regular O atom (as a self-trapping site) near the interface of amorphous HfO2 on amorphous SiO2, distance to interface 2 = 4.6 Å, in a-HfO₂, Hf coordination number 2 by HSE06 hybrid DFT (remark: one site in one model; this method missed its lab check) => isotropic O-17 hyperfine coupling of the atom with the most spin (charge state +1) -49.3 MHz
SiMe4 adsorbed on bare GaAs(110), undissociated, 0.74 molecules/nm² by r²SCAN+rVV10 => shortest nonbonded distance from adsorbate H to surface Ga 2.73 Å, largest change in Si-C bond length on adsorption 0.010 Å
bare Ir(111) surface, C atom (in C8H20N2Si; bonded to 3 H and C; one of 4 alike) of reacted SiH2(NEt2)2 (split into C8H20N2Si (on Ir) and 2 × H (on Ir)), coverage = 0.63/nm2 by RPBE ΔSCF on r²SCAN+rVV10 geometries (remark: its lab check passed, but had no case like this; other products may be lower; a charge-transfer final state, so the main line may lie higher) => core-level C 1s binding energy (from the Fermi level, calibrated to one measured line) 284.87 eV
H/Ge(110), reaction GeCl4(g) + H* → GeCl3* + HCl(g) (exchange with a surface group; the two bonds swap partners) at a surface Ge atom, in-plane supercell area 1.36 nm² by HSE06-D3(BJ)//r²SCAN+rVV10 (remark: not checked against measurements) => activation barrier (from the adsorbed state) 2.25 eV, transition-state energy (relative to the separated reactants) 1.80 eV, reverse barrier (from the adsorbed products) 2.49 eV, overall barrier (largest rise from any state to a later one, desorption included) 2.25 eV
CoSi (space group P2₁3), B20 structure, loaded in tension along [100] under uniaxial stress by r2SCAN meta-GGA => true tensile stress (at 1% tensile strain) 3.13 GPa, true tensile stress (at 2.5% tensile strain) 7.42 GPa, true tensile stress (at 5% tensile strain) 13.0 GPa, true tensile stress (at 7.5% tensile strain) 17.1 GPa, true tensile stress (at 10% tensile strain) 19.7 GPa, true tensile stress (at 12.5% tensile strain) 21.5 GPa
gaseous Mn(C2Me2)(CO), name: (2-butyne)(carbonyl)manganese by ωB97M-V//ωB97X-D3(BJ) (remark: not checked against measurements; spin-contaminated) => adiabatic electron affinity 1.02 eV
bimolecular gas-phase insertion step SiCl₂ + SiH(CH₃)₃ → CH₃SiH(CH₃)SiCl₂CH₃ by ωB97X-D3(BJ) => Hirshfeld charge on the less positive Si at the reaction site in the product 0.26 e, Hirshfeld charge on the more positive Si at the reaction site in the product 0.27 e
first TS of aqueous Si–O bond scission in the low-k OSG cluster model Si(CH₃)(OH)₂–OSiH₃ by H₃PO₄, 6 further explicit waters, etchant at 1 mol/L, associative path; at this point: Si-O forms and 2 H transfers by ωB97M-V/SMD//B3LYP-D4 => Si-O Wiberg bond order (bond to the leaving group) 0.43, intrinsic atomic orbital charge on the central Si 1.76 e, intrinsic atomic orbital charge on the leaving O -0.92 e, Si-O Wiberg bond order (forming bond) 0.45
amorphous SiO₂ with surface densities of 2.1 OSi(CH3)3 and 2.1 OH per nm², C atom (in C5H8O2; bonded to O and 2 C, and to C of the surface) of reacted acetylacetone (enol) (turned into C6H11O2 (with CH3 from the slab, on Si)), coverage = 0.69/nm2 by r²SCAN+rVV10 (remark: one small patch, and a learned potential made the glass; the surface is metastable, as it has a lower form; other products may be lower) => bond length C-O 1.46 Å, shortest bond length C-C 1.51 Å, longest bond length C-C 1.53 Å, bond length C-C (to the surface) 1.52 Å, height above the adsorbate-free surface's top heavy atom 0.6 Å
wurtzite GaN (space group P63mc), Al on Ga's site next to Si on Ga's site, charge +1, Cs symmetry, local vibrational mode: the 2nd highest of 9 found about its light atoms, mainly a stretch of N-Si by r2SCAN meta-GGA (remark: further local modes may be missing; may lie within the host's longitudinal optical band) => isotope shift of the harmonic wavenumber (³⁰Si in place of ²⁸Si at the defect's Si) -5.1 cm-1, isotope shift of the harmonic wavenumber (¹⁵N in place of ¹⁴N at an N 1.78 Å from the defect's Si) -12.7 cm-1
O vacancy near the interface of SiO₂ deposited on the polar faces of Al₀.₂₅Ga₀.₇₅N, 1.1 Å into the amorphous SiO2 from interface 2, the N face, (000-1), of Al0.25Ga0.75N against SiO2, total charge 0, reaction: Si-Si + a free H atom → Si• + H-Si, or a bridge of H by LC-ωPBE (remark: one path at one site in one model; not checked against measurements) => energy of the initial state relative to the neutral site alone and a free H atom 0.02 eV, energy of the transition state relative to the neutral site alone and a free H atom 0.98 eV, energy of the final state relative to the neutral site alone and a free H atom -1.01 eV
α-Al2O3 (space group R-3c), La on Al's site next to Y on Al's site, charge +2, spin 1, about C1 symmetry, nucleus: O with 2 Al at 1.88 to 1.95 Å, 1 O at 2.14 Å, 1 La at 2.22 Å and 1 Y at 2.26 Å, 6.04 Å from the atom with the most spin by DD-PBE0 on HSE06 geometries => isotropic ¹⁷O hyperfine coupling a -40.9 MHz, axial ¹⁷O hyperfine coupling b (A∥ = a + 2b) -33.6 MHz, quadrupole coupling eQVzz/h of ¹⁷O -6.46 MHz, net spin on the atom (in its Voronoi cell) 0.399 electrons
intermediate of the gas-phase oxidative addition Ir(Me-amd)(CO) + CH4 → IrH(Me-amd)(CH3)(CO), singlet, with both the old and the new bonds; Me-amd: N,N'-dimethylacetamidinate by ωB97M-V//ωB97X-D3(BJ) (remark: not checked against measurements) => enthalpy at 298 K relative to the separated reactants -69.7 kJ/mol
Ti (space group P6₃/mmc), Fe diffusion by exchange with a vacancy, occupying the Ti lattice site, associated with a missing Ti atom by r2SCAN meta-GGA => magnetic moment of Fe (in the lowest state) 2.78 μB, relaxation volume (in the lowest state) -10.7 Å³, shortest Fe-Ti distance (in the lowest state) 2.77 Å
w-AlN, substitutional Li on the Al site paired with substitutional C on the N site, -2 charge state, C_3v configuration by r2SCAN meta-GGA => mean distance from C to 3 Al neighbours (for the defect's C) 1.892 Å, mean distance from Li to 3 N neighbours (for the defect's Li) 1.995 Å, net spin moment 1 μB
an As dangling bond (backed by three Ga) near the interface of HfO2 on GaAs(110), 1.3 Å into the GaAs from interface 1, the upper (110) face of GaAs against HfO2, total charge +1, reaction: As-H + H in a bond of the channel → bare As + H2 by HSE06 hybrid DFT (remark: one path at one site in one model; the bonds that change differ from those named; not checked against measurements) => forward barrier 1.95 eV